Within r2SCAN+rVV10, C11H8O3 (space group P-1) is found to have an average net Bader charge per C atom of 0.27 e, an average net Bader charge per H atom of 0.08 e and an average net Bader charge per O atom of -1.19 e.
TlPb2PuCl8 (space group P2/m) was studied in r2SCAN+U, where its average net Bader charge per Tl atom equals 0.77 e, its average net Bader charge per Pb atom equals 1.37 e, its average net Bader charge per Pu atom equals 2.08 e and its average net Bader charge per Cl atom equals -0.70 e.
Within r2SCAN meta-GGA, Na2USiO6 (space group I4_1/acd) is found to have an average net Bader charge per Na atom of 0.90 e, an average net Bader charge per U atom of 3.04 e, an average net Bader charge per Si atom of 3.31 e and an average net Bader charge per O atom of -1.36 e.
Within r2SCAN meta-GGA, PbAlF5 (space group I4/m) is found to have an average net Bader charge per Pb atom of 1.68 e, an average net Bader charge per Al atom of 2.64 e and an average net Bader charge per F atom of -0.86 e.
Within r2SCAN meta-GGA, LaMg3Ni2 (space group C2/m) is found to have an average net Bader charge per La atom of 1.25 e, an average net Bader charge per Mg atom of 1.29 e and an average net Bader charge per Ni atom of -2.56 e.
VAsTe4 (space group C2/m) was studied in r2SCAN+rVV10, where its average net Bader charge per V atom equals 1.14 e, its average net Bader charge per As atom equals 0.12 e and its average net Bader charge per Te atom equals -0.32 e.
C8H4Cl2N2 (space group C2/c) was studied in r2SCAN+rVV10, where its average net Bader charge per C atom equals 0.32 e, its average net Bader charge per H atom equals 0.09 e, its average net Bader charge per N atom equals -1.27 e and its average net Bader charge per Cl atom equals -0.21 e.
Within r2SCAN+rVV10, Ce2AmBi3 (space group P-3m1) is found to have an average net Bader charge per Ce atom of 1.52 e, an average net Bader charge per Am atom of 1.29 e and an average net Bader charge per Bi atom of -1.44 e.
Within r2SCAN+U, NiNbO4 (space group I4_1md) is found to have an average net Bader charge per Ni atom of 1.52 e, an average net Bader charge per Nb atom of 2.90 e and an average net Bader charge per O atom of -1.10 e.
Within r2SCAN meta-GGA, Ti4Ta2Ge3C3 (space group C2/c) is found to have an average net Bader charge per Ti atom of 1.52 e, an average net Bader charge per Ta atom of 1.49 e, an average net Bader charge per Ge atom of -1.00 e and an average net Bader charge per C atom of -2.02 e.
NiAl2 (space group I4/mmm) was studied in r2SCAN meta-GGA, where its average net Bader charge per Ni atom equals -3.26 e and its average net Bader charge per Al atom equals 1.63 e.
Within r2SCAN meta-GGA, HfMoIr6 (space group P4/mmm) is found to have an average net Bader charge per Hf atom of 1.90 e, an average net Bader charge per Mo atom of 1.26 e and an average net Bader charge per Ir atom of -0.53 e.
Within r2SCAN meta-GGA, LaIrGa2Al4 (space group P4/mmm) is found to have an average net Bader charge per La atom of 1.42 e, an average net Bader charge per Ir atom of -4.69 e, an average net Bader charge per Ga atom of -1.73 e and an average net Bader charge per Al atom of 1.68 e.
Tm2Te4O11 (space group C2/c) was studied in r2SCAN meta-GGA, where its average net Bader charge per Tm atom equals 2.30 e, its average net Bader charge per Te atom equals 2.36 e and its average net Bader charge per O atom equals -1.28 e.
BaIrSn (space group P21/c) was studied in r2SCAN meta-GGA, where its average net Bader charge per Ba atom equals 1.28 e, its average net Bader charge per Ir atom equals -1.30 e and its average net Bader charge per Sn atom equals 0.02 e.
HfPd2Ga2 (space group Pmmn) was studied in r2SCAN meta-GGA, where its average net Bader charge per Hf atom equals 1.55 e, its average net Bader charge per Pd atom equals -0.88 e and its average net Bader charge per Ga atom equals 0.10 e.